{"compound": "amorphous SiO2 between Ru(0001) electrodes with 1.1 more O per nm²", "system": "mean line of the regular Ru atoms inside the electrode in a stack", "method": "r2SCAN ΔSCF", "remark": "one small model of the interface", "Ru 3d XPS binding energy difference (solid vs. Fermi level minus gas-phase RuO4 vs. vacuum level) [eV]": -15.12}